DFT results

compound & symmetry & case & theory & result \\
\hline
AlGaP$_{2}$ & No. 115 & 3 + 3 superlattice & PET-OMat-S+D3(BJ) (machine-learned potential) & average κ$_{L}$ at 300 K 41.47 W/mK; κ$_{ph}$(300 K) perpendicular to the c axis 47.31 W/mK; lattice thermal conductivity parallel to c (300 K) 29.79 W/mK; isotopically pure lattice thermal conductivity κ$_{pure}$ at 300 K, averaged over x, y and z 42.82 W/mK \\
BiSb$_{3}$Se$_{6}$ & No. 6 & - & rVV10 & ΔH$_{f}$ -0.29 eV per atom \\